First-principles data

compound & system & functional & remark & adsorption energy before reaction (negative if bound) [eV] & reaction energy (from the separated reactants to the separated products) [eV] & reaction energy (from the separated reactants to the adsorbed products, before desorption) [eV] & desorption energy of the gaseous product [eV] \\
\hline
hydroxylated α-cristobalite SiO₂(101) with 4.9 single silanols per nm² & reaction O-H* + Ni(dmap)2 → O-Ni(dmap)* + Hdmap (first ligand exchange; dmap = 1-dimethylamino-2-propoxo), 1.63 nm² cell & rev-vdW-DF2//r2SCAN+rVV10 & not checked against measurements & -1.66 & 0.36 & -0.79 & 1.15 \\